Calculated properties

Within PBE, indium pyrosilicate (C2/m) ((100) biaxial strain, ε = +2.25%) is found to have a mean electron mass of 0.34 electron masses.

Within PBE, CdZnSiGeO6 (R3) is found to have a mean electron mass of 0.27 electron masses.

Within PBE+D3(BJ), WSeTe (P-6m2) ((0001) biaxial strain, ε = +2%) (remark: doubtful) is found to have a mean electron mass of 0.44 electron masses.

A-type yttrium sesquioxide (P-3m1) ((0001) biaxial strain, ε = +0.5%) was studied in PBE, where its mean electron mass equals 0.81 electron masses.

Within PBEsol, ordered In0.5Ga0.5N (Cm) (uniaxial [001] strain of +3%, laterally clamped) is found to have a mean electron mass of 0.05 electron masses.

aragonite-type barium carbonate was studied in PBE, where its mean electron mass equals 0.95 electron masses.

GaMg2AgSe4 (Pmn2_1) ((010) biaxial strain, ε = +1.2%) was studied in r2SCAN, where its mean electron mass equals 0.18 electron masses.

YSi2NbO8 (I-4m2) was studied in PBEsol (remark: doubtful), where its mean electron mass equals 2.08 electron masses.

In2CdSe2Te2 (C2) (under uniaxial strain of +3% in the [100] direction) was studied in PBE, where its mean electron mass equals 0.11 electron masses.

Within PBE, ordered KTa0.5Nb0.5O3 (R3m) ((0001) biaxial strain, ε = -0.75%) is found to have a mean electron mass of 0.53 electron masses.

Within PBE, Ca4KAsO3 (P-6m2) (under biaxial strain of -3% in the (10-10) plane, other dimensions fixed) is found to have a mean electron mass of 0.41 electron masses.

ordered Hf0.5Zr0.25Ti0.25O2 (Cm) ((010) biaxial strain, ε = -1%) was studied in PBEsol, where its mean electron mass equals 0.95 electron masses.